When tetragonal Mg3Sc2La (No. 123) is calculated with DFT (r2SCAN), the density of states within about 0.2 eV of the Fermi energy is 1.035 states/eV per atom, the Drude plasma energy ħω_p averaged over directions is 2.624 eV, the ωp (basal plane) is 2.750 eV, the free-carrier plasma energy in the c direction is 2.354 eV, the orientationally averaged ρλ figure of merit is 22.05 10⁻¹⁶ Ω m² and the bulk resistivity × MFP, basal plane is 20.34 10⁻¹⁶ Ω m².

When NbCr2Si (Ama2) is calculated with AM05, the density of states within about 0.2 eV of the Fermi energy is 0.657 states/eV per atom.

When cubic GaAu2Mn (No. 225) is calculated with WC, the density of states within about 0.2 eV of the Fermi energy is 0.427 states/eV per atom, the mean carrier speed at the Fermi energy is 7.764 10⁵ m/s, the spin polarization P close to the Fermi level is -20.21 % and the largest single-site spin moment (m_max) is 3.880 Bohr magnetons.

When monoclinic GaNi4Nb (No. 12) (biaxially strained by +1% in the (010) plane) is calculated with r2SCAN-L, the density of states within about 0.2 eV of the Fermi energy is 0.727 states/eV per atom.

We ran DFT (LDA) on orthorhombic dicobalt nitride (No. 58) (shear strain of +3.6% between the [001] and [100] directions) and found that its density of states within about 0.2 eV of the Fermi energy is 0.856 states/eV per atom, its E(ε) − E(0) is 4.149 meV per atom and its stress in shear is 4.283 GPa.

When hexagonal Ga2Cu2ZrY (No. 187) is calculated with WC, the density of states within about 0.2 eV of the Fermi energy is 0.794 states/eV per atom.

We ran DFT-PBEsol on hexagonal AlInTi4 (No. 187) and found that its density of states within about 0.2 eV of the Fermi energy is 1.173 states/eV per atom, its Voigt–Reuss–Hill shear modulus is 59.34 GPa, its VRH Young's modulus is 152.6 GPa, its single-crystal elastic constant C11 is 205.4 GPa, its single-crystal elastic constant C12 is 112.2 GPa and its single-crystal elastic constant C13 is 51.87 GPa.

We ran DFT (LDA) on rhombohedral Cu3La (No. 166) and found that its density of states within about 0.2 eV of the Fermi energy is 0.598 states/eV per atom and its mean carrier speed at the Fermi energy is 4.331 10⁵ m/s.